With PBE, we obtain for TaSiC2 [P3m1, trigonal] (+3% equibiaxial strain in (0001)) a lattice strain perpendicular to the (0001) planes of -1.814 %.